{"compound": "4H-SiC", "system": "Fᵢ–F_C pair, at a cubic (k) C lattice site, total spin moment 0 μB in the +2 charge state and 1 μB in the +1 charge state", "method": "DFT-HSE06", "remark": "such values missed their lab check", "free-to-bound emission linewidth at 0 K (electron capture in charge state +2) [eV]": 0.28, "free-to-bound emission linewidth at 0 K (hole capture in charge state +1) [eV]": 0.29}
{"compound": "GaN", "system": "Li_Ga–Ge_Ga pair, M_tot = 1 μ_B at q = 0, M_tot = 0 μ_B at q = -1", "method": "DFT-HSE06", "remark": "such values missed their lab check", "free-to-bound emission linewidth at 0 K (electron capture in charge state 0) [eV]": 0.47}
{"compound": "zinc-blende GaAs", "space_group": "F-43m", "system": "Ga on As's site, net spin 1 μB at charge -1 and 0 μB at charge -2", "method": "DFT-HSE06", "remark": "such values missed their lab check", "free-to-bound emission linewidth at 0 K (electron capture in charge state -1) [eV]": 0.17, "free-to-bound emission linewidth at 0 K (hole capture in charge state -2) [eV]": 0.13}
{"compound": "ordered Hf₀.₅Zr₀.₅O₂", "space_group": "Pc, no. 7", "system": "Hᵢ–Al_Zr pair, total spin moment of 1 μB in the -1 charge state and 0 μB in the -2 charge state, with a metastable structure in the -1 charge state", "method": "DD-r²SCAN", "remark": "one charge is never the lowest (negative U); the host also self-traps holes; such values missed their lab check", "free-to-bound emission linewidth at 0 K (hole capture in charge state -2) [eV]": 0.52}
{"compound": "monoclinic HfO₂", "system": "Hᵢ–S_O pair, 3-fold Hf-coordinated O site, mean distance 2.08 Å, total magnetic moment 1 μB for q = 0 and 0 μB for q = -1", "method": "HISS", "remark": "one charge is never the lowest (negative U); the host also self-traps holes; such values missed their lab check", "free-to-bound emission linewidth at 0 K (hole capture in charge state -1) [eV]": 0.51}
{"compound": "wurtzite AlN", "space_group": "P63mc", "system": "B on Al's site next to a vacancy of N, net spin 1 μB at charge +2 and 0 μB at charge +1", "method": "DD-r²SCAN", "remark": "such values missed their lab check", "free-to-bound emission linewidth at 0 K (electron capture in charge state +2) [eV]": 0.57, "free-to-bound emission linewidth at 0 K (hole capture in charge state +1) [eV]": 0.57}
{"compound": "diamond cubic Si", "space_group": "Fd-3m", "system": "Zn on Si's site next to interstitial C, net spin 1 μB at charge +1 and 0 μB at charge 0", "method": "DFT-r2SCAN", "remark": "it has rearranged away from the named sites; the same atoms are lower as another defect; such values missed their lab check", "free-to-bound emission linewidth at 0 K (electron capture in charge state +1) [eV]": 0.11}
{"compound": "beta-Si₃N₄", "system": "Tc_Si, M_tot = 1 μ_B at q = +2, M_tot = 2 μ_B at q = +1", "method": "HISS", "remark": "such values missed their lab check", "free-to-bound emission linewidth at 0 K (electron capture in charge state +2) [eV]": 0.55}
{"compound": "monoclinic Ga₂O₃", "system": "v_O–Ti_Ga pair, 6 O around the Ga site (mean 2.00 Å) and 3 Ga around the O site (mean 1.87 Å), M = 1 μ_B for charge +2, 0 μ_B for charge +1, charge +2 in its metastable form", "method": "DD-r²SCAN", "remark": "one charge is never the lowest (negative U); the pair isn't bound at some charges; such values missed their lab check", "free-to-bound emission linewidth at 0 K (electron capture in charge state +2) [eV]": 0.54}
{"compound": "wurtzite BeO", "space_group": "P6₃mc, no. 186", "system": "v_Be, M_tot = 3 μ_B at q = +1, M_tot = 2 μ_B at q = 0", "method": "DD-r²SCAN", "remark": "such values missed their lab check", "free-to-bound emission linewidth at 0 K (hole capture in charge state 0) [eV]": 0.70}
{"compound": "alpha-quartz SiO₂", "system": "S_O–F_O pair, total spin moment of 1 μB in the 0 charge state and 0 μB in the -1 charge state, with a metastable structure in the -1 charge state", "method": "DD-r²SCAN", "remark": "one charge is never the lowest (negative U); such values missed their lab check", "free-to-bound emission linewidth at 0 K (electron capture in charge state 0) [eV]": 0.51, "free-to-bound emission linewidth at 0 K (hole capture in charge state -1) [eV]": 0.66}
{"compound": "monoclinic ZrO2", "space_group": "P21/c", "system": "Mn on Zr's site, net spin 3 μB at charge 0 and 4 μB at charge -1", "method": "DD-r²SCAN", "remark": "such values missed their lab check", "free-to-bound emission linewidth at 0 K (electron capture in charge state 0) [eV]": 0.64}
{"compound": "anatase TiO₂", "space_group": "I4₁/amd, no. 141", "system": "Cr_Ti, M_tot = 2 μ_B at q = +2, M_tot = 1 μ_B at q = +1", "method": "HISS", "remark": "the same atoms are lower as another defect; the spin is unsure; such values missed their lab check", "free-to-bound emission linewidth at 0 K (electron capture in charge state +2) [eV]": 0.64}
{"compound": "GaP", "system": "Pᵢ, total spin moment of 0 μB in the +1 charge state and 1 μB in the 0 charge state, with a metastable structure in the +1 charge state", "method": "DD-r²SCAN", "remark": "such values missed their lab check", "free-to-bound emission linewidth at 0 K (electron capture in charge state +1) [eV]": 0.11, "free-to-bound emission linewidth at 0 K (hole capture in charge state 0) [eV]": 0.13}
{"compound": "cubic diamond (C)", "system": "Hᵢ–S_C pair, M_tot = 0 μ_B at q = +1, M_tot = 1 μ_B at q = 0", "method": "DFT-HSE06", "remark": "such values missed their lab check", "free-to-bound emission linewidth at 0 K (hole capture in charge state 0) [eV]": 0.45}